First-principles data

Calculations on B3-type Al<sub>0.67</sub>Sc<sub>0.33</sub>N with cation-site occupancies of 4.17% Mg and 4.17% Hf (zero pressure, one Al<sub>28</sub>Sc<sub>16</sub>Hf<sub>2</sub>Mg<sub>2</sub>N<sub>48</sub> SQS) with GGA-PBEsol (remark: not checked against measurements) yield an energy relative to the wurtzite phase of 116.7 meV per formula unit.